DFT results

formula; symmetry; method; result
Sr3MgAl8; R3m, No. 160; r2SCAN meta-GGA; "energy width ΔE of the hyperbolic window 0.00 eV; average imaginary part of the interband relative permittivity (800–2500 nm) 42"
SrMg9Ir2; I41/amd, No. 141; r2SCAN meta-GGA; "minimum magnesium–iridium bond distance d_min 2.76 Å; shortest Mg–Mg bond length 2.86 Å; minimum strontium–magnesium bond distance d_min 3.68 Å"
ordered MoTe0.5Se1.5; Pm, No. 6; r2SCAN+rVV10; "molybdenum 4d density of states at the Fermi energy per eV per molybdenum atom 0.15; tellurium 5s density of states at the Fermi energy per eV per tellurium atom 0.002; tellurium 5p density of states at the Fermi energy per eV per tellurium atom 0.13; selenium 4p density of states at the Fermi energy per eV per selenium atom 0.090"
MgAgGa14; P4/mmm, No. 123; r2SCAN meta-GGA; "average Bader volume of Mg 6.3 Å3; average Bader volume of Ag 18.7 Å3; average Bader volume of Ga 18.5 Å3"
Ba6Rh5O16; Cmce, No. 64; r2SCAN meta-GGA; mean atomic volume 14.7 A^3/atom
ordered RbSe0.5S1.5; C2/c, No. 15; r2SCAN+rVV10 shifted to the HSE06 gap; "n_∞ 2.56; ε_∞ 6.54; birefringence Δn at long wavelengths 1.234; 589 nm birefringence 0.678; photon energy at which the direct absorption coefficient reaches 1 μm⁻¹ 1.84 eV; theoretical energy difference ΔE (absorption onset minus band gap) 0.09 eV"
CsRe(CN)3; Fm-3m, No. 225; r2SCAN meta-GGA; "2p-projected electron count per N site in the occupied bands 3.8; occupied N 2p band centre relative to E_F -6.12 eV"
K3PrSb2O6; P-3m1; r2SCAN shifted to the HSE06 gap; "n_∞ 1.85; ε_∞ 3.43; index of refraction n for 589 nm light 1.91; birefringence Δn at long wavelengths 0.071; 589 nm birefringence 0.090; reciprocal dispersive power 21"